Calculated properties

Q: What does r2SCAN give for AlCo2ZrSc in Imm2, No. 44?
A: The Curie Weiss temperature is 196 K.

Q: What does r²SCAN+rVV10 give for C14H10BrNO2 in P-1?
A: The energy above hull is 257 meV/atom, the cohesive energy is 5.24 eV/atom and the density is 1.82 g/cm³.